DFT results

Compound	Space group	Theory	Computed electronic band gap [eV]
Bi3SbTe6	P21/m	HSE06	0.94
MgSbS2Cl	C2/m	r²SCAN+rVV10	2.30